Simulation summary

rev-vdW-DF2 run on Co(CH3CH(CH2)NC(CH3)NCH(CH3)CH3) adsorbed on Co/Si-terminated CoSi(100) precovered with 15.4 Si per nm², 1.56 nm² cell (remark: the surface itself rearranges; the layer rearranges into a higher form than its reference, and a lower one may exist; the layer is metastable) finished: minimum adsorbate–surface Co–Si distance = 2.25 Å, minimum adsorbate–surface C–Si distance = 1.91 Å, minimum adsorbate–surface N–Si distance = 1.78 Å, d_max(C-C) within the adsorbate = 1.53 Å, length of the Co–N bond in the adsorbed state = 2.05 Å, length of the longest C-N bond within the adsorbed species = 1.49 Å